Computed values

## La5Au4Ga (space group P4/mmm)
r2SCAN meta-GGA results
wavelength (dip in reflectance): 690 nm
reflectance (dip in reflectance): 59 %